Calculated properties

Compound & Case & Functional & Remark & Result \\
\hline
gas-phase reaction HfCp2Cl2 + cyclo[NHSiH2NHSiH2] → Hf(cyclo[NSiH2NHSiH2])CpCl2 + CpH & second reactant: a molecular model of a silazane ring of two Si; surface modeled: silicon nitride & ωB97X-D3(BJ) & a structure keeps a stray imaginary mode & reacting H-N bond distance in reactant 2 1.00 Å; Mayer bond order in reactant 2 of the H–N bond involved in the reaction 0.96 \\
the transition state of the gas-phase protolysis Ir(Me-amd)(CO)2 + N2H4 → Ir(NH2NH)(CO)2 + HMe-amd & singlet path; HMe-amd: N,N'-dimethylacetamidine, Me-amd: N,N'-dimethylacetamidinate & ωB97X-D3(BJ) & - & H···N separation in the nascent bond 1.27 Å; MBO(H···N) for the bond being formed 0.50 \\
the transition state of the gas-phase reaction MoOF4 + SiH3NHSiH3 → Mo(N(SiH3)2)(OH)F4 & singlet path; second reactant: a molecular model of an imide bridge; surface modeled: silicon nitride & ωB97X-D3(BJ) & - & length of the H-N bond being cleaved 1.49 Å; Mayer bond order for the H-N bond being cleaved 0.22; Mo···N separation in the nascent bond 2.13 Å; MBO(Mo···N) for the bond being formed 0.74; H···O separation in the nascent bond 1.09 Å; MBO(H···O) for the bond being formed 0.66 \\
gas-phase reaction C6H5NH2 + Si(OCH3)(OSiH3)3 → Si(OH)(OSiH3)3 + C6H5NHCH3 & second reactant: a molecular model of a methoxy group; surface modeled: silica & ωB97X-D3(BJ) & - & reacting H-N bond length in reactant 1 1.01 Å; MBO of the reacting H–N bond in reactant 1 0.98; reacting C-O bond distance in reactant 2 1.42 Å; Mayer bond order in reactant 2 of the C–O bond involved in the reaction 0.87; q(C) (Hirshfeld, second reactant) -0.02 e \\
reactant complex of the gas-phase reaction CoCp(CO) + Si(NH2)4 → CoH(NHSi(NH2)3)Cp(CO) & triplet; second reactant: a molecular model of an amino group; surface modeled: silicon nitride & ωB97X-D3(BJ) & - & hydrogen–nitrogen distance for the bond that the reaction cleaves 1.01 Å; MBO of the H–N bond that breaks in the reaction 0.92; Co–H distance (bond formed in the reaction) 2.60 Å; Mayer bond order of the Co–H bond formed in the reaction 0.03; Co–N distance (bond formed in the reaction) 2.18 Å; Mayer bond order of the Co–N bond formed in the reaction 0.34 \\